Compound & Case & Theory & Remark & E$_{seg}$(In) vs. slab center, negative means segregation is favored [eV per In] \\
\hline
unsupported (101) nanosheet comprising 6 cationic layers of t-Hf$_{0.5}$Zr$_{0.5}$O$_{2}$ (P42/nmc) & indexed on a 3.6 × 3.6 × 5.2 Å cell, Hf and Zr in alternate planes, bare, doped with 2 In for Hf and 1 O vacancy per 45 Å² cell, dopants in the outermost cation layer & r2SCAN on r2SCAN+rVV10 geometries & the same calculation in r2SCAN+rVV10 missed its lab check; includes the doped film's leaving its phase; the doped film is only metastable with the dopants in the middle; includes a rearrangement of a face with the dopants in the middle & -0.883 \\